- InGaZnO4 quenched into the amorphous state at 3 K ps⁻¹, O atom (bonded to 2 In, 1 Ga and 1 Zn; 3.91 Å from the defect) at interstitial H (charge -1; as H on metal; nearest metals Zn at 1.6 Å, Ga at 2.0 Å, Zn at 2.2 Å, Zn at 2.8 Å and Ga at 2.9 Å): HSE06 on r²SCAN geometries (remark: such values missed their lab check; a learned potential made the glass; usually not the lowest form at this charge) quadrupole coupling C_Q of ¹⁷O 2.99 MHz
- amorphous In-Ga-Zn oxide (In:Ga:Zn = 2:1:1), O atom (bonded to 2 In, 1 Ga and 1 Zn at 1.96 to 2.16 Å), defect-free, quenched sample 2: r²SCAN with semicore states (remark: such values missed their lab check; a learned potential made the glass) quadrupole coupling C_Q of ¹⁷O -2.43 MHz
- amorphous InGaZnO_x (In/Ga/Zn molar ratio 2/2/1), O atom (neighbours Ga at 1.78 Å (which has 4 O), Zn at 2.00 Å (5 O), In at 2.08 Å (6 O); 3.02 Å from the defect) at interstitial H (charge -1; as H on metal; nearest metals Ga at 1.6 Å, Ga at 2.4 Å, Zn at 2.5 Å, Zn at 3.0 Å and In at 3.5 Å): LAK on r²SCAN geometries (remark: such values missed their lab check; a learned potential made the glass; usually not the lowest form at this charge; includes a lasting rearrangement of the glass; the sign means little, as η is near 1) quadrupole coupling C_Q of ¹⁷O -3.72 MHz, field-gradient asymmetry η 0.97
- amorphous In2O3, O atom (bonded to 4 In; 3.78 Å from the defect) at interstitial H (charge +1; as a hydroxyl; nearest metals In at 2.6 Å, In at 2.6 Å, In at 2.6 Å, In at 3.1 Å and In at 3.5 Å): LAK on r²SCAN geometries (remark: such values missed their lab check; a learned potential made the glass; the sign means little, as η is near 1) quadrupole coupling C_Q of ¹⁷O 2.25 MHz
- a-InGaO (In:Ga = 1:1), O atom (bonded to 1 In and 2 Ga at 1.83 to 2.09 Å), undefected host, quenched structure no. 3: LAK on r²SCAN geometries (remark: such values missed their lab check; a learned potential made the glass) quadrupole coupling C_Q of ¹⁷O 5.36 MHz
- a-InGaO (In:Ga = 3:1), O atom (neighbours Ga at 1.82 Å (which has 4 O), In at 2.10 Å (6 O), In at 2.21 Å (6 O); 2.4 Å from the defect) at interstitial H (charge -1; as H on metal; nearest metals In at 1.8 Å, In at 2.0 Å, Ga at 2.4 Å, In at 2.9 Å and In at 3.5 Å): LAK on r²SCAN geometries (remark: such values missed their lab check; a learned potential made the glass; usually not the lowest form at this charge; includes a lasting rearrangement of the glass) quadrupole coupling C_Q of ¹⁷O 5.17 MHz, field-gradient asymmetry η 0.54
- amorphous In-Ga-Zn oxide (In:Ga:Zn = 2:1:3), O atom (bonded to 1 In, 1 Ga and 1 Zn at 1.84 to 2.14 Å), defect-free, quenched sample 1: HSE06 on r²SCAN geometries (remark: such values missed their lab check; a learned potential made the glass) quadrupole coupling C_Q of ¹⁷O 5.01 MHz
- amorphous In-Ga-Zn oxide (In:Ga:Zn = 3:1:1), O atom (bonded to 2 In, 1 Ga and 1 Zn; 4.00 Å from the defect) at interstitial H (charge +1; as a hydroxyl; nearest metals In at 2.5 Å, Zn at 2.6 Å, In at 2.8 Å, In at 2.8 Å and Zn at 2.8 Å): HSE06 on r²SCAN geometries (remark: such values missed their lab check; a learned potential made the glass; includes a lasting rearrangement of the glass) quadrupole coupling C_Q of ¹⁷O 2.46 MHz
- a-InGaO (In:Ga = 1:2), O atom (bonded to 3 Ga; 2.56 Å from the defect) at interstitial H (charge -1; as a hydroxyl; nearest metals Ga at 2.3 Å, Ga at 2.5 Å, In at 2.7 Å, Ga at 2.9 Å and In at 3.1 Å): HSE06 on r²SCAN geometries (remark: such values missed their lab check; a learned potential made the glass; metals trap two of the electrons, and in HSE06 such forms are almost never as stable as charge +1) quadrupole coupling C_Q of ¹⁷O 4.77 MHz
- amorphous InGaZnO_x (In/Ga/Zn molar ratio 5/1/3), O atom (bonded to 3 In and 1 Zn; 3.62 Å from the defect) at interstitial H (charge -1; as H on metal; nearest metals In at 1.8 Å, In at 2.1 Å, Zn at 2.3 Å, In at 3.2 Å and In at 3.3 Å): LAK on r²SCAN geometries (remark: such values missed their lab check; a learned potential made the glass; usually not the lowest form at this charge; includes a lasting rearrangement of the glass; the sign means little, as η is near 1) quadrupole coupling C_Q of ¹⁷O -2.05 MHz
- amorphous InGaZnO_x (In/Ga/Zn molar ratio 1/2/1), O atom (bonded to 1 In and 2 Ga at 1.87 to 2.11 Å), undefected host, quenched structure no. 4: DFT (r2SCAN) (remark: such values missed their lab check; a learned potential made the glass) quadrupole coupling C_Q of ¹⁷O 6.71 MHz, field-gradient asymmetry η 0.18
- amorphous InGaZnO_x (In/Ga/Zn molar ratio 10/1/1), O atom (bonded to 3 In and 1 Ga; 3.40 Å from the defect) at an O vacancy (charge +2; the missing O was bonded to 3 In; nearest metals In at 1.7 Å, In at 2.3 Å, In at 2.4 Å, In at 3.1 Å and In at 3.3 Å): HSE06 on r²SCAN geometries (remark: such values missed their lab check; a learned potential made the glass; includes a lasting rearrangement of the glass) quadrupole coupling C_Q of ¹⁷O -2.40 MHz
- amorphous InGaZnO_x (In/Ga/Zn molar ratio 2/1/2), O atom (bonded to 3 In at 2.04 to 2.11 Å), undefected host, quenched structure no. 4: DFT (r2SCAN) (remark: such values missed their lab check; a learned potential made the glass) quadrupole coupling C_Q of ¹⁷O 3.59 MHz, field-gradient asymmetry η 0.66
- amorphous In-Ga-Zn oxide (In:Ga:Zn = 1:1:2), O atom (of a hydroxyl; neighbours Zn at 2.06 Å (which has 5 O), Zn at 2.12 Å (5 O), In at 2.20 Å (5 O); H at 0.995 Å; 1.0 Å from the defect) at interstitial H (charge -1; as a hydroxyl; nearest metals In at 2.5 Å, In at 2.6 Å, Zn at 2.6 Å, Zn at 2.8 Å and In at 2.9 Å): HSE06 on r²SCAN geometries (remark: such values missed their lab check; a learned potential made the glass; metals trap two of the electrons, and in HSE06 such forms are almost never as stable as charge +1) quadrupole coupling C_Q of ¹⁷O -4.50 MHz, field-gradient asymmetry η 0.78
- a-InZnO (In:Zn = 1:1), O atom (bonded to 1 In and 2 Zn; 3.06 Å from the defect) at an O vacancy holding one H (charge +1; as H on metal; the missing O was bonded to 2 In and 1 Zn; nearest metals In at 2.0 Å, Zn at 2.1 Å, In at 2.2 Å, In at 3.1 Å and Zn at 3.7 Å): HSE06 on r²SCAN geometries (remark: such values missed their lab check; a learned potential made the glass) quadrupole coupling C_Q of ¹⁷O 4.97 MHz
- amorphous Ga-Zn oxide (Ga:Zn = 2:1), O atom (bonded to 2 Ga and 1 Zn; 3.22 Å from the defect) at an O vacancy holding two H (charge +2; as one H on metal and a hydroxyl; the missing O was bonded to 3 Ga; nearest metals Ga at 1.6 Å, Ga at 2.0 Å, Ga at 2.3 Å, Zn at 3.1 Å and Ga at 3.2 Å): LAK on r²SCAN geometries (remark: such values missed their lab check; a learned potential made the glass) quadrupole coupling C_Q of ¹⁷O 5.12 MHz
- amorphous InGaZnO_x (In/Ga/Zn molar ratio 4/2/3), O atom (bonded to 2 In, 1 Ga and 1 Zn; 3.57 Å from the defect) at interstitial H (charge -1; as a hydroxyl; nearest metals In at 2.3 Å, Zn at 2.5 Å, In at 2.6 Å, Zn at 2.8 Å and In at 2.9 Å): HSE06 on r²SCAN geometries (remark: such values missed their lab check; a learned potential made the glass; metals trap two of the electrons, and in HSE06 such forms are almost never as stable as charge +1; includes a lasting rearrangement of the glass; the sign means little, as η is near 1) quadrupole coupling C_Q of ¹⁷O -2.22 MHz
- amorphous InGaZnO_x (In/Ga/Zn molar ratio 3/1/2), O atom (bonded to 2 In and 1 Zn; to 2 In and 2 Zn without the defect; 3.11 Å from the defect) at an O vacancy (charge 0; the missing O was bonded to 2 In and 1 Ga; nearest metals In at 1.5 Å, In at 1.6 Å, Ga at 2.9 Å, Ga at 3.1 Å and In at 3.4 Å): DFT (r2SCAN) (remark: such values missed their lab check; a learned potential made the glass; it may ionize in a larger cell; includes a lasting rearrangement of the glass) quadrupole coupling C_Q of ¹⁷O 4.72 MHz, field-gradient asymmetry η 0.50
- a-GaZnO (Ga:Zn = 5:1), O atom (bonded to 2 Ga and 1 Zn at 1.85 to 2.04 Å), undefected host, quenched structure no. 1: LAK on r²SCAN geometries (remark: such values missed their lab check; a learned potential made the glass) quadrupole coupling C_Q of ¹⁷O 4.70 MHz
- amorphous In-Zn oxide (In:Zn = 1:5), O atom (bonded to 1 In and 3 Zn; 2.52 Å from the defect) at an O vacancy (charge 0; the missing O was bonded to 1 In and 3 Zn; nearest metals Zn at 1.7 Å, Zn at 1.8 Å, Zn at 2.1 Å, In at 2.2 Å and Zn at 2.9 Å): LAK on r²SCAN geometries (remark: such values missed their lab check; a learned potential made the glass; it may ionize in a larger cell) quadrupole coupling C_Q of ¹⁷O 2.34 MHz
- amorphous-phase Ga2O3, O atom (bonded to 3 Ga at 1.86 to 1.88 Å), undefected host, quenched structure no. 3: HSE06 on r²SCAN geometries (remark: such values missed their lab check; a learned potential made the glass) quadrupole coupling C_Q of ¹⁷O 6.63 MHz
- amorphous InGaZnO_x (In/Ga/Zn molar ratio 1/3/2), O atom (bonded to 3 Ga at 1.84 to 1.90 Å), undefected host, quenched structure no. 5: LAK on r²SCAN geometries (remark: such values missed their lab check; a learned potential made the glass) quadrupole coupling C_Q of ¹⁷O 5.17 MHz
- a-InZnO (In:Zn = 1:3), O atom (bonded to 2 In and 2 Zn at 1.93 to 2.25 Å), undefected host, quenched structure no. 1: HSE06 on r²SCAN geometries (remark: such values missed their lab check; a learned potential made the glass; the sign means little, as η is near 1) quadrupole coupling C_Q of ¹⁷O -2.16 MHz
- a-InZnO (In:Zn = 1:2), O atom (bonded to 1 In and 3 Zn; 2.64 Å from the defect) at interstitial H (charge +1; as a hydroxyl; nearest metals Zn at 2.5 Å, In at 2.5 Å, In at 2.7 Å, In at 2.7 Å and In at 2.8 Å): DFT (r2SCAN) (remark: such values missed their lab check; a learned potential made the glass) quadrupole coupling C_Q of ¹⁷O -2.75 MHz, field-gradient asymmetry η 0.61
- amorphous InGaZnO_x (In/Ga/Zn molar ratio 3/2/1), O atom (bonded to 1 In and 2 Ga; 3.30 Å from the defect) at an O vacancy (charge 0; the missing O was bonded to 2 In, 1 Ga and 1 Zn; nearest metals Zn at 1.7 Å, Ga at 1.7 Å, In at 2.6 Å, In at 3.0 Å and In at 3.7 Å): DFT (r2SCAN) (remark: such values missed their lab check; a learned potential made the glass) quadrupole coupling C_Q of ¹⁷O -4.19 MHz, field-gradient asymmetry η 0.80
- a-GaZnO (Ga:Zn = 1:1), O atom (bonded to 2 Ga and 1 Zn at 1.83 to 2.05 Å) (the lower in coupling of 2 such), undefected host, quenched structure no. 1: LAK on r²SCAN geometries (remark: such values missed their lab check; a learned potential made the glass) quadrupole coupling C_Q of ¹⁷O 4.57 MHz
- amorphous In-Zn oxide (In:Zn = 5:1), O atom (of a hydroxyl; neighbours In at 2.24 Å (which has 6 O), In at 2.27 Å (6 O), In at 2.33 Å (6 O); H at 1.007 Å; 1.01 Å from the defect) at interstitial H (charge +1; as a hydroxyl; nearest metals Zn at 2.2 Å, In at 2.5 Å, In at 2.5 Å, Zn at 2.7 Å and In at 2.8 Å): DFT (r2SCAN) (remark: such values missed their lab check; a learned potential made the glass; the sign means little, as η is near 1) quadrupole coupling C_Q of ¹⁷O 4.33 MHz, field-gradient asymmetry η 0.93
- amorphous InGaZnO_x (In/Ga/Zn molar ratio 4/1/1), O atom (bonded to 1 In and 3 Zn; 2.60 Å from the defect) at interstitial H (charge -1; as H on metal; nearest metals Zn at 1.7 Å, Ga at 1.7 Å, Zn at 2.3 Å, Zn at 2.7 Å and Ga at 3.1 Å): DFT (r2SCAN) (remark: such values missed their lab check; a learned potential made the glass; usually not the lowest form at this charge) quadrupole coupling C_Q of ¹⁷O 2.15 MHz, field-gradient asymmetry η 0.59
- amorphous InGaZnO_x (In/Ga/Zn molar ratio 1/3/6), O atom (bonded to 1 In, 1 Ga and 2 Zn; 2.63 Å from the defect) at an O vacancy (charge 0; the missing O was bonded to 1 Ga and 3 Zn; nearest metals Zn at 1.5 Å, Ga at 1.5 Å, Zn at 2.0 Å, Zn at 2.3 Å and Zn at 3.4 Å): DFT (r2SCAN) (remark: such values missed their lab check; a learned potential made the glass) quadrupole coupling C_Q of ¹⁷O -2.94 MHz, field-gradient asymmetry η 0.60
- a-InGaO (In:Ga = 1:5), O atom (bonded to 2 In and 1 Ga; 3.58 Å from the defect) at an O vacancy holding one H (charge +1; as H on metal; the missing O was bonded to 1 In and 3 Ga; nearest metals Ga at 2.0 Å, In at 2.3 Å, Ga at 2.4 Å, Ga at 2.9 Å and In at 3.6 Å): HSE06 on r²SCAN geometries (remark: such values missed their lab check; a learned potential made the glass) quadrupole coupling C_Q of ¹⁷O 5.66 MHz